Compound; System; Functional; Product-state bond length of the newly formed Cl–Al bond [angstrom]
bare α-Al2O3(0001); "reaction HfCl3* → HfCl2* + Cl* (further dissociation; following HfCl4 → HfCl3* + Cl*; the grafted Hf is bonded to three O of the surface), 1.37 nm² cell"; r2SCAN+rVV10; 2.12